DFT results

ordered In$_{0.5}$Ga$_{0.5}$Se (P$\bar{3}$m1, #164), atomically thin sheet, 3 layers by HSE03 -> calculated minimum vertical band gap 1.564 eV
cubic KBH$_{4}$(110) surface (F$\bar{4}$3m, #216), 4.7 Å film by HSE06+D3(BJ) -> calculated minimum vertical band gap 6.586 eV
ordered Sn$_{0.5}$Ge$_{0.5}$O$_{2}$ (Cmmm, #65) by LDA -> calculated minimum vertical band gap 0.501 eV
NaN$_{3}$ (C2/m, #12) by HSE06@PBE -> calculated minimum vertical band gap 5.674 eV
wolframite-type ScTaO4 (P2/c), (001) surface, 10.1 Å film by HSE03 -> calculated minimum vertical band gap 4.553 eV
ordered GaP$_{0.5}$As$_{0.5}$(11$\bar{2}$0) surface (P3m1, #156), 9.8 Å film by PBEsol -> calculated minimum vertical band gap 1.497 eV [observed: GaP0.5As0.5 (alloy, F-43m): smallest direct gap 2.04 eV (polycrystal, 1e+17 carriers per cm³, 300 K, electroreflectance)]
ordered Ga$_{0.5}$Al$_{0.5}$N (P3m1, #156) by HSE06@PBE -> calculated minimum vertical band gap 3.986 eV
NbP(110) surface (I4$_{1}$md, #109), 8.2 Å film by LAK (remark: doubtful: the gap is so narrow that the bands may be crossed or inverted) -> calculated minimum vertical band gap 0.221 eV